DFT results

the (31-43) twin in WC-type TaN was studied in r²SCAN (remark: a lower structure may exist), where its nearest-neighbour N–N distance equals 2.60 Å, its min. N–Ta distance, d_min equals 1.92 Å and its nearest-neighbour Ta–Ta distance equals 2.70 Å.
Within ωB97M-V//ωB97X-D3(BJ), the gas-phase dissociative ionization e⁻ + MoCl4(OEt) → MoCl4⁺ + OEt + 2 e⁻ (remark: not checked against measurements; a structure keeps a stray imaginary mode) is found to have a thermochemical threshold at 0 K of 11.14 eV.
NH_ads + O_ads -> OH_ads + N_ads on NiSi(111) (mixed Ni/Si-terminated) was studied in optB88-vdW//rev-vdW-DF2 (remark: not checked against measurements), where its reaction energy with each species adsorbed separately equals 0.68 eV.
Within GGA-PBEsol, C atoms dispersed at random in the lattice interstices of Ta [Im-3m] (defect-to-lattice-site ratio 12.0:100) is found to have a density of states at the Fermi level of 0.91 states/(eV atom).
the gas-phase ligand exchange WCl6 + SiH(CH3)3 → WHCl5 + SiCl(CH3)3 was studied in CCSD(T)//ωB97X-D3(BJ) (remark: not checked against measurements), where its heat of reaction ΔH at 298 K equals -35.9 kJ/mol.
An O atom (bonded to 2 In and 1 Zn; to 2 In and 2 Zn without the defect; 2.91 Å from the defect) at an O vacancy (charge 0; the missing O was bonded to 2 In and 1 Ga; nearest metals Ga at 1.5 Å, In at 1.8 Å, Zn at 3.2 Å, In at 3.3 Å and Zn at 3.4 Å) in non-crystalline In–Ga–Zn oxide with [In]:[Ga]:[Zn] = 5:1:6 was studied in r²SCAN (remark: not checked against measurements; a learned potential made the glass; includes a lasting rearrangement of the glass; with the core hole its sign may differ), where its initial-state ΔBE(O 1s) vs. the O mean in the defect-free film equals -0.12 eV and its initial-state oxygen 1s core-electron binding energy minus that of the same atom without the defect equals -0.47 eV.
Within scalar-relativistic ωB97M-V, a two-atom system of uncharged Fe and Au in free space (lowest electronic state found, head-on collision, vs. center-of-mass energy) (remark: not checked against measurements) is found to have a minimum approach distance at an energy of 1 eV of 1.907 Å, a minimum approach distance at an energy of 3 eV of 1.800 Å, a minimum approach distance at an energy of 10 eV of 1.607 Å, a minimum approach distance at an energy of 30 eV of 1.376 Å, a minimum approach distance at an energy of 100 eV of 1.100 Å and a minimum approach distance at an energy of 300 eV of 0.869 Å.
the gas-phase dissociative ionization e⁻ + GaMe2(CH2SiMe3) → GaMe2 + CH2SiMe3⁺ (rearranged) + 2 e⁻ was studied in r²SCAN-D4//ωB97X-D3(BJ) (remark: not checked against measurements), where its thermochemical threshold at 0 K equals 9.62 eV.